First-principles data

Mg-Ag compound Mg4Ag5 (Immm)
functional: DFT (r2SCAN)
average Bader volume per Mg atom: 6.8 Å3
average Bader volume per Ag atom: 27.2 Å3

Tm-Cu-Al compound Tm6Cu16Al7 (Fm-3m)
functional: DFT (r2SCAN)
average Bader volume per Tm atom: 16.7 Å3
average Bader volume per Cu atom: 17.2 Å3
average Bader volume per Al atom: 10.0 Å3

Fe-Pd-In compound FePd6In (P4/mmm)
functional: DFT (r2SCAN)
average Bader volume per Fe atom: 10.8 Å3
average Bader volume per Pd atom: 16.0 Å3
average Bader volume per In atom: 14.6 Å3

Ca-Pt-Au compound Ca2PtAu (P2_1/m)
functional: DFT (r2SCAN)
average Bader volume per Ca atom: 14.1 Å3
average Bader volume per Pt atom: 34.4 Å3
average Bader volume per Au atom: 33.0 Å3

Ti-Fe-Zn compound TiFeZn (I4mm)
functional: DFT (r2SCAN)
average Bader volume per Ti atom: 10.6 Å3
average Bader volume per Fe atom: 15.5 Å3
average Bader volume per Zn atom: 15.6 Å3

Sc-Ru-Sn compound Sc2RuSn2 (C2/m)
functional: DFT (r2SCAN)
average Bader volume per Sc atom: 12.5 Å3
average Bader volume per Ru atom: 25.3 Å3
average Bader volume per Sn atom: 28.5 Å3

TlAgCu2Br4 (I222)
functional: r2SCAN+rVV10
average Bader volume per Tl atom: 29.9 Å3
average Bader volume per Ag atom: 22.1 Å3
average Bader volume per Cu atom: 17.2 Å3
average Bader volume per Br atom: 32.1 Å3

Ba-Ir compound Ba4Ir (Cmmm)
functional: r2SCAN+rVV10
average Bader volume per Ba atom: 52.8 Å3
average Bader volume per Ir atom: 45.3 Å3

La3Y2TaN6 (lanthanum yttrium tantalum nitride) (C2/m)
functional: DFT (r2SCAN)
average Bader volume per La atom: 19.4 Å3
average Bader volume per Y atom: 13.2 Å3
average Bader volume per Ta atom: 11.0 Å3
average Bader volume per N atom: 14.6 Å3

RbLiP2O6 (Fdd2)
functional: DFT (r2SCAN)
average Bader volume per Rb atom: 27.8 Å3
average Bader volume per Li atom: 3.0 Å3
average Bader volume per P atom: 2.9 Å3
average Bader volume per O atom: 17.7 Å3

ZrTa3N6 (zirconium tantalum nitride) (P2_1/m)
functional: DFT (r2SCAN)
average Bader volume per Zr atom: 10.6 Å3
average Bader volume per Ta atom: 9.8 Å3
average Bader volume per N atom: 11.6 Å3

CaAg3Zn8 (P3m1)
functional: DFT (r2SCAN)
average Bader volume per Ca atom: 12.8 Å3
average Bader volume per Ag atom: 19.7 Å3
average Bader volume per Zn atom: 15.1 Å3

C16H26O2S2 (P-1)
functional: r2SCAN+rVV10
average Bader volume per C atom: 9.5 Å3
average Bader volume per H atom: 6.3 Å3
average Bader volume per O atom: 18.7 Å3
average Bader volume per S atom: 17.6 Å3

Ag2ScInO4 (silver scandium indium oxide) (P-3m1)
functional: DFT (r2SCAN)
average Bader volume per Ag atom: 20.7 Å3
average Bader volume per Sc atom: 8.5 Å3
average Bader volume per In atom: 11.5 Å3
average Bader volume per O atom: 13.2 Å3

C28H22Cl2CuN6O2S2 (P-1)
functional: r2SCAN+rVV10
average Bader volume per Cl atom: 33.3 Å3

Na2PdO2 (Immm)
functional: DFT (r2SCAN)
average Bader volume per Na atom: 8.6 Å3
average Bader volume per Pd atom: 22.2 Å3
average Bader volume per O atom: 14.0 Å3

ordered NaBr0.2Cl0.8 (R-3m)
functional: DFT (r2SCAN)
average Bader volume per Na atom: 9.2 Å3
average Bader volume per Br atom: 40.3 Å3
average Bader volume per Cl atom: 35.6 Å3

Y-Mg-Rh compound Y4MgRh5 (P4/mmm)
functional: DFT (r2SCAN)
average Bader volume per Y atom: 14.3 Å3
average Bader volume per Mg atom: 5.7 Å3
average Bader volume per Rh atom: 25.2 Å3

Y5Ga2Sb2 (Cmce)
functional: r2SCAN+rVV10
average Bader volume per Y atom: 17.7 Å3
average Bader volume per Ga atom: 32.8 Å3
average Bader volume per Sb atom: 42.2 Å3

C8H5F (P21)
functional: r2SCAN+rVV10
average Bader volume per C atom: 12.1 Å3
average Bader volume per H atom: 6.2 Å3
average Bader volume per F atom: 15.0 Å3

Rh4Sn3Sb (Pm)
functional: DFT (r2SCAN)
average Bader volume per Rh atom: 18.8 Å3
average Bader volume per Sn atom: 18.2 Å3
average Bader volume per Sb atom: 19.4 Å3

Sr3Pt8Sn (R3m)
functional: DFT (r2SCAN)
average Bader volume per Sr atom: 16.3 Å3
average Bader volume per Pt atom: 20.7 Å3
average Bader volume per Sn atom: 20.4 Å3

Pd-Ag compound Pd3Ag (Imm2)
functional: DFT (r2SCAN)
average Bader volume per Pd atom: 15.7 Å3
average Bader volume per Ag atom: 15.0 Å3

Ti10CoAs5 (titanium cobalt arsenide) (I422)
functional: DFT (r2SCAN)
average Bader volume per Ti atom: 11.6 Å3
average Bader volume per Co atom: 17.5 Å3
average Bader volume per As atom: 22.5 Å3